Relaxed structures from a DFT study of these cases:
- Rh in place of one Si atom in the top plane of the Si-terminated Mo3Si(110) surface
- Rh in place of one Si atom 3.2 Å below the Si-terminated Mo3Si(110) surface

They can include metastable forms, forms that only their symmetry keeps from distorting, and reference structures, such as a clean host or a free molecule. Many lattices were held, and may come from another functional. Learned potentials proposed many of the starting structures, and made any amorphous part.

A slab (36 Mo, 1 Rh and 15 Si atoms), relaxed in rev-vdW-DF2 with the first 16 atoms held:
52
Lattice="8.4742 0 0 -2.8247 7.9895 0 0 0 23.9" pbc="T T F"
Si 0 0 5.5
Si 4.237 0 5.5
Si -1.412 3.995 5.5
Si 2.825 3.995 5.5
Mo 6.356 1.498 6.365
Mo 0.706 2.497 6.365
Mo 0.706 5.493 6.365
Mo 3.531 6.491 6.365
Mo 2.119 0 7.23
Mo 3.531 1.997 7.23
Mo 4.943 3.995 7.23
Mo -2.119 5.992 7.23
Mo 7.768 0.499 8.095
Mo -0.706 3.495 8.095
Mo 2.119 4.494 8.095
Mo 2.119 7.49 8.095
Si 1.41 1.999 8.93
Si 5.649 1.997 8.935
Si 0.004 5.989 8.927
Si 4.234 5.994 8.93
Mo 3.509 0.511 9.83
Mo 3.551 3.481 9.841
Mo 6.337 4.511 9.83
Mo -2.102 7.479 9.828
Mo 6.35 0.006 10.679
Mo 7.761 2.001 10.679
Mo 0.711 3.993 10.659
Mo 2.122 5.988 10.659
Mo 2.102 1.504 11.543
Mo 4.932 5.507 11.543
Mo -0.704 6.49 11.539
Mo 4.968 2.479 11.559
Si 8.448 0.019 12.433
Si -1.408 4.01 12.405
Si 2.843 3.982 12.412
Si 1.4 7.981 12.405
Mo 0.79 5.433 13.245
Mo 0.637 2.565 13.273
Mo 3.443 6.534 13.273
Mo 6.398 1.468 13.358
Mo 2.125 0.015 14.107
Mo 3.501 1.989 14.079
Mo 4.941 4.025 14.08
Mo 6.344 5.98 14.108
Mo 7.901 0.405 15.03
Mo -0.811 3.475 15.047
Mo 2.102 7.596 15.047
Mo 2.206 4.433 15.067
Si 0.097 5.923 15.615
Si 1.367 2.038 15.662
Si 4.183 6.022 15.662
Rh 5.617 2.02 15.855

A slab (36 Mo, 1 Rh and 15 Si atoms), relaxed in rev-vdW-DF2 with the first 16 atoms held:
52
Lattice="8.4742 0 0 -2.8247 7.9895 0 0 0 23.9" pbc="T T F"
Si 0 0 5.5
Si 4.237 0 5.5
Si -1.412 3.995 5.5
Si 2.825 3.995 5.5
Mo 6.356 1.498 6.365
Mo 0.706 2.497 6.365
Mo 0.706 5.493 6.365
Mo 3.531 6.491 6.365
Mo 2.119 0 7.23
Mo 3.531 1.997 7.23
Mo 4.943 3.995 7.23
Mo -2.119 5.992 7.23
Mo 7.768 0.499 8.095
Mo -0.706 3.495 8.095
Mo 2.119 4.494 8.095
Mo 2.119 7.49 8.095
Si 1.407 1.999 8.933
Si 5.66 1.99 8.949
Si 4.234 5.996 8.933
Si -0.001 5.993 8.954
Mo 3.512 0.516 9.838
Mo 3.554 3.479 9.827
Mo 6.334 4.506 9.838
Mo -2.097 7.475 9.814
Mo -0.711 2.015 10.668
Mo 0.711 3.989 10.67
Mo 2.126 5.989 10.67
Mo 3.512 7.988 10.668
Mo 2.131 1.504 11.554
Mo 4.952 2.491 11.561
Mo 4.941 5.479 11.554
Mo -0.677 6.471 11.55
Si -1.411 3.999 12.427
Si 2.823 3.996 12.422
Rh -2.813 7.981 12.447
Si 1.409 7.987 12.427
Mo 6.414 1.457 13.273
Mo 0.619 2.563 13.295
Mo 0.778 5.442 13.28
Mo 3.44 6.551 13.295
Mo 3.525 2 14.124
Mo 4.938 3.999 14.124
Mo 2.132 0.006 14.164
Mo 6.355 5.977 14.164
Mo 7.871 0.426 15.094
Mo -0.772 3.538 15.089
Mo 2.18 4.451 15.095
Mo 2.057 7.539 15.089
Si 5.73 1.941 15.645
Si 1.349 2.037 15.678
Si 0.054 5.954 15.661
Si 4.179 6.038 15.678
